First-principles data

Task: estimate the r2SCAN result for Fe5Co3 (space group P4/mmm).
Answer: permittivity at 633 nm (ε1) -0.16 and permittivity at 633 nm (ε2) 20